Q: What does r2SCAN give for IrMgF₆ (P312) (remark: without LO-TO splitting)?
A: The highest-frequency Γ mode without LO–TO splitting is 636 cm⁻¹.

Q: What does r2SCAN give for Nb₂Se (C2/m) (remark: without LO-TO splitting)?
A: The highest-frequency Γ mode without LO–TO splitting is 252 cm⁻¹.

Task: estimate the r²SCAN+U result for IrCoSr₂O₆ (P1̄) (remark: without LO-TO splitting).
Answer: highest-frequency Γ mode without LO–TO splitting 733 cm⁻¹

Q: What does r2SCAN give for GdZnAsO (P4/nmm) (remark: without LO-TO splitting)?
A: The highest-frequency Γ mode without LO–TO splitting is 485 cm⁻¹.

Q: What does r²SCAN+rVV10 give for Mg₂CaSb₂ (P3̄m1) (remark: without LO-TO splitting)?
A: The highest-frequency Γ mode without LO–TO splitting is 252 cm⁻¹.

Q: What does r2SCAN give for IrLaO₄ (P2₁/c) (remark: has imaginary modes; without LO-TO splitting)?
A: The highest-frequency Γ mode without LO–TO splitting is 689 cm⁻¹.

Q: What does r2SCAN give for Cr₄SiSe₈ (F4̄3m) (remark: without LO-TO splitting)?
A: The highest-frequency Γ mode without LO–TO splitting is 362 cm⁻¹.

Q: What does r²SCAN+rVV10 give for BiMgSr₂Sb (Cmc2₁) (remark: without LO-TO splitting)?
A: The highest-frequency Γ mode without LO–TO splitting is 245 cm⁻¹.

Q: What does r2SCAN give for BaMg₃C₄O₁₂ (R32) (remark: without LO-TO splitting)?
A: The highest-frequency Γ mode without LO–TO splitting is 1546 cm⁻¹.

Task: estimate the r2SCAN result for Na₅AlP₂O₈F₂ (P3̄) (remark: without LO-TO splitting).
Answer: highest-frequency Γ mode without LO–TO splitting 1158 cm⁻¹

Task: estimate the r2SCAN result for BaSiF₆ (R3̄m) (remark: has imaginary modes; without LO-TO splitting).
Answer: highest-frequency Γ mode without LO–TO splitting 715 cm⁻¹

Q: What does r2SCAN give for NaLa₂C₃O₉F (P6̄m2) (remark: without LO-TO splitting)?
A: The highest-frequency Γ mode without LO–TO splitting is 1488 cm⁻¹.